Computed values

Compound; Case; Theory; Remark; Initial-state Ga 1s core-level shift (CLS) from the mean Ga binding energy in the defect-free film [eV]; Initial-state Ga 1s core-level shift (CLS) from the same atom's binding energy in the pristine structure [eV]
low-density amorphous InGaZnO4 (5.53 g/cm³); "Ga atom (bonded to 4 O; to 5 O without the defect; 2.44 Å from the defect) at interstitial H (charge -1; as a hydroxyl; nearest metals Ga at 2.3 Å, Ga at 2.4 Å, Ga at 3.0 Å, Ga at 3.0 Å and Ga at 3.1 Å)"; r2SCAN; "not checked against measurements; a learned potential made the glass; metals trap two of the electrons, and in HSE06 such forms are almost never as stable as charge +1; includes a lasting rearrangement of the glass; without the cell's charged background, about 0.2 eV higher per unit of positive charge; with the core hole its sign may differ"; 0.24; 0.71